Within HSE, FeAuO$_{4}$ (I4$_{1}$md) is found to have a calculated E$_{gap}$ of 1.56 eV.